With HSE, we obtain for Zr substituting for Hf in Hf4Ir3Cu [I4/mmm] (12.5% Zr) a density of states within about 0.4 eV of the Fermi level of 0.418 states/eV per atom. With r²SCAN+SOC, we obtain for a P-on-C substitution (next to 6 V) in NbVC [No. 156] (1 out of 12) a density of states within about 0.4 eV of the Fermi level of 0.554 states/eV per atom.